compound & symmetry & system & functional & remark & result \\
\hline
AlSiTe & R-3m & for T = 300 K & r²SCAN+rVV10 & - & lattice thermal conductivity along the a axis 32 W m⁻¹ K⁻¹; κ$_{ph}$ ∥ b 32 W m⁻¹ K⁻¹; c-axis lattice thermal conductivity 2.2 W m⁻¹ K⁻¹ \\
YSc4O & Cmcm & - & r²SCAN & - & bulk resistivity at room temperature 110.0 μΩ·cm \\
hexagonal diamond Si & P6$_3$/mmc & electrons & HSE06 + spin-orbit coupling & - & peak τ-scaled power factor σS²/τ at 300 K under the constraint abs(S) ≥ 100 μV K⁻¹ 17 ×10¹⁰ W/(m K² s); peak τ-scaled power factor σS²/τ at 600 K under the constraint abs(S) ≥ 100 μV K⁻¹ 82 ×10¹⁰ W/(m K² s) \\
SrZnBi2 & I4/mmm & p-type conduction & r²SCAN + spin-orbit coupling & The undoped crystal's own electrons and holes change the coefficient by 10 μV/K or more up to 10²⁰ per cm³ at 300 K, up to 10²¹ at 600 K and up to 10²¹ at 900 K, and the second set's often at heavier doping and lower temperature too. Those values, of which some even have their sign reversed, hang on the overlap, and on giving electrons and holes the same relaxation time. r2SCAN can close a real gap. HSE06 gives these bands no gap & thermoelectric power at 300 K and a carrier density of 1e+18 cm⁻³ -33 μV K⁻¹; thermoelectric power at 300 K and a carrier density of 1e+19 cm⁻³ -30 μV K⁻¹; thermoelectric power at 300 K and a carrier density of 1e+20 cm⁻³ -6 μV K⁻¹; thermoelectric power at 300 K and a carrier density of 1e+21 cm⁻³ 31 μV K⁻¹ \\
BaGa2Se4 & Cccm & at 300 K & r²SCAN+rVV10 & - & third-order force as a percentage of the second-order force for classical thermal displacements 19; percentage of the inverse lifetime of heat-carrying phonons due to four-phonon collisions 8; percentage contribution of tunneling to thermal conductivity 4 \\
TaO$_2$ & I4$_1$/a & - & r²SCAN & - & highest phonon frequency ω$_{max}$ 791 cm^-1; phonon band centre 353 cm^-1; Debye temperature from the mean phonon frequency 677 K; largest phonon DOS gap 82 cm^-1; zero-point vibrational energy (ZPVE) 65.6 meV per atom; constant-volume specific heat capacity at 298 K 0.270 J/g·K \\
PdGeSeS$_2$ & C2/m & - & HSE & - & ε$_{inf}$ 6.94; optical index n 2.63; optical birefringence 0.712; reflectance in the transparent region below the gap 0.202; clamped-ion polarisability 17.8 Å³ per formula unit \\
GaGeSb & P-3m1 & for T = 300 K & r²SCAN+rVV10 & - & median heat-carrier MFP 220 nm; median speed of heat-carrying phonons 2.3 km s⁻¹; median τ of heat-carrying phonons 89 ps \\
CsBr3 & Pnma & electrons & r²SCAN + spin-orbit coupling & The electrons are so heavy that they may hop rather than move in bands, which the calculation assumes & thermoelectric power at 600 K and a carrier density of 1e+18 cm⁻³ -795 μV K⁻¹; thermoelectric power at 600 K and a carrier density of 1e+19 cm⁻³ -597 μV K⁻¹; thermoelectric power at 600 K and a carrier density of 1e+20 cm⁻³ -398 μV K⁻¹; thermoelectric power at 600 K and a carrier density of 1e+21 cm⁻³ -196 μV K⁻¹ \\
Ba$_3$AsN & P6$_3$/mmc & - & r²SCAN + spin-orbit coupling & The undoped crystal's own electrons and holes change the coefficient by 10 μV/K or more up to 10¹⁸ per cm³ at 900 K, and the second set's often at heavier doping and lower temperature too. Those values hang on the gap, and on giving electrons and holes the same relaxation time. r2SCAN usually makes a gap too narrow. HSE06 gives these bands a gap of 1.40 eV & intrinsic a-axis thermopower at 600 K -290 μV K⁻¹; intrinsic a-axis thermopower at 900 K -239 μV K⁻¹; Seebeck coefficient along c at zero doping and T = 600 K 602 μV K⁻¹; Seebeck coefficient along c at zero doping and T = 900 K 280 μV K⁻¹ \\
Zr5Sn4 & P63/mcm & - & r²SCAN & - & one-dimensional r.m.s. amplitude of vibration of zirconium atoms at 298 K 0.074 angstrom; one-dimensional r.m.s. amplitude of vibration of tin atoms at 298 K 0.074 angstrom \\
cubic K$_2$LiAlF$_6$ & - & - & r²SCAN & - & highest phonon frequency ω$_{max}$ 653 cm^-1; frequency of the uppermost LO branch as q → 0 653 cm^-1; phonon band centre 286 cm^-1; Debye temperature from the mean phonon frequency 548 K; largest phonon DOS gap 84 cm^-1; zero-point vibrational energy (ZPVE) 53.2 meV per atom \\